{"compound": "alpha-cristobalite SiO₂ (101) surface, single silanol coverage 4.9 /nm²", "system": "reaction O-Hf(C5H5)(NMe2)2* + H → O-Hf(C5H5)(NMe2)* + HNMe2 (ligand's removal by a hydrogen atom; following O-H* + HfCp(NMe2)3 → O-Hf(C5H5)(NMe2)2* + HNMe2; the grafted Hf is bonded to one O of the surface), cell cross-section 1.63 nm² parallel to the surface", "method": "rev-vdW-DF2//r2SCAN+rVV10", "remark": "not checked against measurements", "energy of the transition state above the separated reactants [eV]": -0.43}
{"compound": "indium zinc oxide (amorphous, 1 In per 5 Zn)", "system": "Zn atom (bonded to 4 O at 1.91 to 1.99 Å), melt-quench model no. 1, without defects", "method": "r2SCAN with semicore states", "remark": "such values missed their lab check; a learned potential made the glass", "C_Q(⁶⁷Zn) [MHz]": 13.9}
{"compound": "subsurface N_i in Ru(0001)", "system": "1.7 N atoms/nm², lowest-energy site within 2.15 Å below the surface", "method": "r2SCAN+rVV10 on rescaled rev-vdW-DF2 geometries", "remark": "the same calculation in rev-vdW-DF2 missed its lab check on pure metals", "absorption energy of N relative to NH₃(g) − 3/2 H₂(g) (negative = exothermic) [eV]": 2.00, "E − E(N on surface) [eV]": 2.33}
{"compound": "cyclo-C(CH₂CH₃)CH₂CH₂CH₂CH_ads at the Mo(110) surface", "method": "optB88-vdW//rev-vdW-DF2", "remark": "the same calculation in rev-vdW-DF2 missed its lab check on binding energies", "harmonic Gibbs free energy of adsorption at 10 Pa and 200 °C [eV]": -0.29, "harmonic Gibbs free energy of adsorption at 10 Pa and 300 °C [eV]": 0.00, "harmonic Gibbs free energy of adsorption at 10 Pa and 400 °C [eV]": 0.29}
{"compound": "clean TiN(100)", "system": "reaction [C4H9S]* + Ru(C6H6)(chd) → [C4H9S]Ru(C6H6)* + chd (Ru(C6H6)(chd) = (benzene)(1,3-cyclohexadiene)ruthenium) at a full inhibitor layer of butanethiol (bound by BuSH → C4H9S* + ½ H2; 5.6 per nm²), less one molecule per cell,, lateral cell area 1.78 nm², under 10 Pa of gas", "method": "transition-state theory on r2SCAN+rVV10", "remark": "not checked against measurements; a higher saddle may lie on the way; from a constrained structure, not a true saddle; the reference layer relaxed to a lower form; with estimated vibrations", "Arrhenius parameter E_a for the rate constant from the adsorbed state at 250 °C [eV]": 4.01, "log10(A / s⁻¹) for the reaction from the adsorbed state at 250 °C": 13.0, "log k (base 10, k in s⁻¹) for the surface reaction from the adsorbed state at 250 °C": -25.6, "log10 of the reactive sticking probability at 250 °C": -38.7}
{"compound": "Si₂₈B₆P₄O₇₅ model of BPSG with three B and two P for every 14 Si", "system": "reaction B-O + HCl → B-Cl + H-O of one molecule with one B-O bond, single site picked for low TS energy, d(B–O) = 1.37 Å, attacked B coordination 3 O, leaving O coordination 1 B + 1 Si, ∠B–O–Si = 118°", "method": "rev-vdW-DF2 on r2SCAN+rVV10 geometries", "remark": "not checked against measurements; the glass is a bond-switching model", "pre-reactive complex energy relative to the separated reactants (free molecule and empty glass) [eV]": -0.50}
{"compound": "electron-induced heterolytic cleavage SiOI₂ → SiOI⁺ + I⁻ in the gas phase", "method": "r2SCAN-D4//ωB97X-D3(BJ)", "remark": "not checked against measurements", "thermochemical threshold E_th(0 K) [eV]": 8.46}
{"compound": "product complex for the gas-phase ligand-exchange reaction MoOCl₃ + AlH₃ → MoH(O)Cl₂ + AlH₂Cl", "system": "multiplicity: doublet", "method": "ωB97X-D3(BJ)", "length of the Mo–Cl bond that is cleaved in the reaction [angstrom]": 4.30, "Mayer bond index of the Mo-Cl bond that the reaction cleaves": 0.00, "length of the Al–H bond that is cleaved in the reaction [angstrom]": 3.62, "Mayer bond index of the Al-H bond that the reaction cleaves": 0.00, "d(Mo–H) for the bond formed by the reaction [angstrom]": 1.68, "Mayer bond order of the new Mo–H bond made by the reaction": 0.94}
{"compound": "4H-SiC (P63mc) doped with 3.8×10²⁰ cm⁻³ As (0.781% of the Si sublattice)", "system": "periodic neutral impurity centers of 3m symmetry, pseudo-cubic site with a first shell of 4 C, pristine r2SCAN lattice vectors, non-SOC calculation", "method": "LAK on r2SCAN geometries", "remark": "not checked against measurements; another form is close in energy, and other methods may prefer it", "E_F − E_C (undoped host with the same number of electrons in jellium) [eV]": 0.207}
{"compound": "gallium zinc oxide (amorphous, 5 Ga per 1 Zn)", "system": "O atom (bonded to 2 Ga and 1 Zn; 2.84 Å from the defect) at an O vacancy (charge +2; the missing O was bonded to 3 Ga and 1 Zn; nearest metals Ga at 1.9 Å, Zn at 2.4 Å, Ga at 2.4 Å, Ga at 2.5 Å and Ga at 3.2 Å)", "method": "r2SCAN", "remark": "such values missed their lab check; a learned potential made the glass", "¹⁷O quadrupole coupling constant (C_Q) [MHz]": 5.73, "quadrupole asymmetry parameter η": 0.26}
{"compound": "periodic (111) heterostructure of alternating SrTiO₃ and CaZrO₃ perovskite layers", "system": "3 and 1 cation planes in turn, stress-free, space group R3, pseudocubic axes a ≤ b ≤ c", "method": "PBEsol", "remark": "the same calculation in PBEsol on the r2SCAN+rVV10 structure missed its lab check", "ion-clamped dielectric constant in the a direction": 5.58, "bb component of the electronic dielectric tensor": 5.58, "high-frequency dielectric constant along c": 5.60}
{"compound": "the gas-phase abstraction SiHF3 + H → SiF3 + H2", "method": "PBE0-D3(BJ)//ωB97X-D3(BJ)", "remark": "the same calculation in ωB97M-V missed its lab check on activation energies", "Δ‡H at 298 K (doublet PES, referenced to separated reactants) [kJ/mol]": 13.9}
{"compound": "pair of neutral Co and Br atoms in vacuum", "system": "lowest-energy electronic solution found, head-on encounter, energy as E_CM", "method": "scalar-relativistic CCSD(T)", "remark": "not checked against measurements", "turning-point distance for a collision energy of 1 eV [angstrom]": 1.691, "turning-point distance for a collision energy of 3 eV [angstrom]": 1.616, "turning-point distance for a collision energy of 10 eV [angstrom]": 1.458, "turning-point distance for a collision energy of 30 eV [angstrom]": 1.253, "turning-point distance for a collision energy of 100 eV [angstrom]": 1.005, "turning-point distance for a collision energy of 300 eV [angstrom]": 0.794}
{"compound": "amorphous In-Ga-Zn oxide (In:Ga:Zn = 5:1:3)", "system": "O atom (bonded to 1 In, 1 Ga and 2 Zn; 3.75 Å from the defect) at interstitial H (charge -1; as a hydroxyl; nearest metals Ga at 2.4 Å, Ga at 2.6 Å, Zn at 2.6 Å, In at 2.7 Å and In at 2.8 Å)", "method": "r2SCAN", "remark": "such values missed their lab check; a learned potential made the glass; it may ionize in a larger cell; metals trap two of the electrons, and in HSE06 such forms are almost never as stable as charge +1; includes a lasting rearrangement of the glass", "¹⁷O quadrupole coupling constant (C_Q) [MHz]": -2.49, "quadrupole asymmetry parameter η": 0.51}
{"compound": "zinc-blende GaAs", "space_group": "F-43m", "system": "Si on Ga's site next to a vacancy of As, charge 0, atom: Si with 3 As at 2.45 to 2.46 Å, part of the defect", "method": "PBEsol ΔSCF on r2SCAN geometries", "remark": "such values missed their lab check; one k-point can split like atoms by about 0.3 eV; the frozen core may make Si's shifts 10 to 20% too large; less sure, as charge may have moved towards the hole", "Si 2p core-level shift with respect to Si_Ga in the +1 charge state [eV]": -1.27}
{"compound": "bare cubic TaN(100), distorted", "system": "surface Ta atom (bonded to 5 N, and to Cl of the adsorbate; 0.6 Å below the adsorbate-free surface's top heavy atom; one of 4 alike) beside intact adsorbed HfCl4, coverage 0.65 per nm²", "method": "RPBE ΔSCF on r2SCAN+rVV10 geometries", "remark": "its lab check passed, but had no case like this; the thin slab distorts; the surface is metastable, as it has a lower form; the slab is probably too thin, so it may be 0.4 eV off; its calibration, in a metal, may not carry over", "tantalum 4f7/2 electron binding energy below the Fermi level after calibration against a single experimental peak [eV]": 23.70}
{"compound": "O_i in a-In-Ga-Zn-O (In:Ga:Zn = 1:1:2)", "system": "site relaxing to an O–O peroxide dimer in the 0 charge state, with two Ga neighbors at 1.89 and 1.97 Å on one end, Zn at 2.10 Å and In at 2.14 Å on the other", "method": "HISS", "remark": "a learned potential made the glass; not checked against measurements, and a related check on crystals missed; a single hole may be bound too weakly; one site in one model", "charge-state transition level (0/−1) under the CBM [eV]": 1.12, "charge-state transition level (0/−1) referenced to the VBM [eV]": 2.34}
{"compound": "gas-phase EI fragmentation SbF₂Cl + e⁻ → [SbF₂]⁺ + Cl + 2e⁻", "method": "r2SCAN-D4//ωB97X-D3(BJ)", "remark": "not checked against measurements", "thermochemical threshold E_th(0 K) [eV]": 12.37}
{"compound": "a-TiO₂ with a surface OH coverage of 4.1 per nm²", "system": "reaction MoO2Cl2 → MoO2Cl* + Cl*, lateral cell area 1.46 nm², under 10 Pa of gas", "method": "transition-state theory on HSE06-D3(BJ)//r2SCAN+rVV10", "remark": "r2SCAN+rVV10 missed its lab check on sticking probabilities; one patch of a glass that a learned potential made; with estimated vibrations", "log k (base 10, k in s⁻¹) for the surface reaction from the adsorbed state at 250 °C": 8.7}
{"compound": "amorphous Al2O3 with 7.2 OH per nm²", "system": "reaction [C2H5O]* + MoCl5 → Cl* + [C2H5O]MoCl4 at a full inhibitor layer of ethanol (bound by EtOH + OH* → C2H5O* + H2O; 5.4 per nm²), 1.11 nm² cell, gas at 10 Pa", "method": "transition-state theory on rev-vdW-DF2//r2SCAN+rVV10", "remark": "not checked against measurements; from a constrained structure, not a true saddle; one patch of a glass that a learned potential made; the slab has a lower form; with estimated vibrations", "Arrhenius parameter E_a for the rate constant from the adsorbed state at 400 °C [eV]": 0.52, "log k (base 10, k in s⁻¹) for the surface reaction from the adsorbed state at 400 °C": 9.3, "log10 of the reactive sticking probability at 400 °C": -4.9}
{"compound": "3C-SiC", "space_group": "F-43m", "system": "Mn on C's site, charge +2, 3 unpaired electrons, Mn relaxed off the site, like an interstitial beside a vacancy, no free-carrier scattering", "method": "HSE06 (partly with r2SCAN force constants) + T-matrix and Boltzmann transport", "remark": "the same calculation in r2SCAN missed its lab check on dopants that give free carriers; the defect's scattering is probably a little low; leaves out scattering by the defect's spin or reorientation; may not be converged in the phonon mesh; rough, as it's largely extrapolated to long waves; from a small supercell, whose images affect the defect strongly", "lattice thermal conductivity (LTC) with 1 × 10^21 defects/cm^3 at T = 300 K [W/m·K]": 67.6}
{"compound": "defective BaTiO₃ in the perovskite structure with 1 Ba vacancy and 2 Ti-site Nb per 8 f.u.", "system": "minimum-energy configuration among those sampled, fully optimized, Cm symmetry, a ≤ b ≤ c in pseudocubic notation", "method": "r2SCAN+rVV10", "remark": "not checked against measurements; the cell is polar, so this may be a frozen ferroelectric's response; includes local shifts around the defects", "formal-charge ionic polarization [μC/cm2]": 14.9}
{"compound": "reaction Rh(cod)Cp(g) + 26 H2O(g) → Rh(s) + 13 CO2(g) + 69/2 H2(g)", "system": "cod: 1,5-cyclooctadiene", "method": "CCSD(T) with measured sublimation enthalpies", "reaction enthalpy ΔH at T = 298 K [eV]": 10.84}
{"compound": "gaseous Ni(OMe)", "system": "name: methoxonickel", "method": "CCSD(T)//ωB97X-D3(BJ)", "remark": "not checked against measurements; spin-contaminated; a ground state's spin is unsure; an electronic state is unsure", "EA_ad [eV]": 1.16}
{"compound": "H_O in a-InZnO (In:Zn = 2:1)", "system": "charge -1, H coordinated by Zn at 1.78 Å and In at 2.06 Å, nearest-neighbour O of H at 2.56 Å", "method": "r2SCAN", "remark": "a learned potential made the glass; this method's wavenumbers just missed their lab check", "top harmonic frequency among the H vibrations [1/cm]": 1080, "Bader charge of H [e]": -0.50}
{"compound": "Si-Sn bond oxidation in SiGeSn (modeled as a Si(OH)₃-SnH₃ cluster) by peracetic acid (PAA) in aqueous solution", "system": "explicit solvation by 3 extra waters, 1 molar etchant, oxidation in more than one elementary step", "method": "PBE0-D3(BJ)/SMD//B3LYP-D4", "remark": "this method missed its lab check", "activation free energy at 25 °C (largest rise from the reactants or any earlier minimum) [kJ/mol]": 67.0, "log10(k_Eyring/s⁻¹) per bond at 25 °C with 1 mol/L etchant": 1.1}
{"compound": "reaction SeO₂(OH)(g) → SeO(OH)(g) + O(g)", "method": "CCSD(T)//ωB97X-D3(BJ)", "remark": "not checked against measurements", "bond dissociation energy D_0 [eV]": 2.57}
{"compound": "reaction HCl* → Cl* + H* on Al/Sc-terminated Al3Sc(111) precovered with 8.6 Cl per nm²", "system": "1.16 nm² of surface per periodic cell", "method": "rev-vdW-DF2", "remark": "this method missed its lab check on clean surfaces' barriers", "barrier height from the adsorbed reactant to the transition state [eV]": 0.32, "E_TS − E(separately adsorbed products) [eV]": 1.71, "transition-state level on the energy profile, with the gas-phase reactant as zero [eV]": 0.14}
{"compound": "clean Cu(111)", "system": "reaction PhCOOH → C7H5O2* + H* (by O-H scission; PhCOOH = benzoic acid), cell footprint 0.88 nm²", "method": "rev-vdW-DF2//r2SCAN+rVV10", "remark": "not checked against measurements", "reaction energy from the separated reactants to the adsorbed products, with the surface annealed [eV]": -0.79}
{"compound": "SO₂ adsorbed on clean Ge(100)-(2×2), primitive cell, buckled dimers", "system": "adsorbed as the whole molecule, 0.78 per square nanometre", "method": "ωB97M-V//r2SCAN+rVV10", "remark": "the same calculation in r2SCAN+rVV10 missed its lab check", "energy of adsorption, negative when adsorption is favorable [eV]": -1.30}
{"compound": "AlH(CH₂CHCH₂) adsorbed on the Al/Rh-terminated RhAl(110) surface", "method": "rev-vdW-DF2", "q_Bader(ads) [e]": 0.86, "change in work function due to adsorption of one adsorbate per 1.01 nm² [eV]": -0.53, "highest unscaled harmonic adsorbate frequency ω_max [1/cm]": 3132}
{"compound": "amorphous In-Ga-Zn oxide (In:Ga:Zn = 4:2:3)", "system": "Ga atom (bonded to 4 O at 1.79 to 1.94 Å), defect-free, quenched sample 6", "method": "LAK on r2SCAN geometries", "remark": "such values missed their lab check; a learned potential made the glass; the sign means little, as η is near 1", "C_Q(⁷¹Ga) [MHz]": 26.6}